DFT results

* GaN [P6_3mc, #186], diffusion of the O_N-V_N complex, wurtzite, charge state +2: r²SCAN (remark: The guest and the vacancy have formal charges of one sign, so they may repel, and be kept together only by the definition) migration barrier within the (0 0 1) plane 4.00 eV, energy of the highest-lying transition state in which the impurity atom moves 3.78 eV, upper limit of the migration energy for three-dimensional diffusion 4.44 eV
* SrMgB2O5 [P21/c], O vacancy, site 4e at 0.15 0.62 0.87: HSE (+2/0) thermodynamic transition level above the valence band edge 3.44 eV, (+2/0) thermodynamic transition level below the conduction band edge 3.18 eV, (0/−1) thermodynamic transition level above the valence band edge 6.17 eV, (0/−1) thermodynamic transition level below the conduction band edge 0.45 eV, (−1/−2) thermodynamic transition level above the valence band edge 6.27 eV, (−1/−2) thermodynamic transition level below the conduction band edge 0.35 eV